An O atom (bonded to 2 In, 1 Ga and 1 Zn; 3.09 Å from the defect) at an O vacancy holding one H (charge -1; as H on metal; the missing O was bonded to 2 In and 1 Zn; nearest metals Zn at 1.7 Å, In at 1.7 Å, In at 2.3 Å, Zn at 3.2 Å and In at 3.3 Å) in amorphous InGaZnO4 with a low mass density of 5.53 g cm⁻³ was studied in DFT-r2SCAN (remark: not checked against measurements; a learned potential made the glass; metals trap two of the electrons, and in HSE06 such forms are almost never as stable as charge +1; without the cell's charged background, about 0.2 eV higher per unit of positive charge; with the core hole its sign may differ), where its initial-state O 1s binding-energy shift (relative to its element's mean in the defect-free film) equals 0.32 eV and its initial-state O 1s binding-energy shift (relative to the same atom without the defect) equals -0.36 eV.
Within DFT-r2SCAN, an O atom (bonded to 1 In, 2 Ga and 1 Zn; to 2 Ga and 1 Zn without the defect; 2.88 Å from the defect) at interstitial H (charge -1; as H on metal; nearest metals Ga at 1.6 Å, Zn at 2.1 Å, Zn at 3.0 Å, In at 3.2 Å and Zn at 3.3 Å) in amorphous In-Ga-Zn oxide (In:Ga:Zn = 1:1:2) (remark: not checked against measurements; a learned potential made the glass; usually not the lowest form at this charge; includes a lasting rearrangement of the glass; without the cell's charged background, about 0.2 eV higher per unit of positive charge; with the core hole its sign may differ) is found to have an initial-state O 1s binding-energy shift (relative to its element's mean in the defect-free film) of -0.02 eV and an initial-state O 1s binding-energy shift (relative to the same atom without the defect) of 0.04 eV.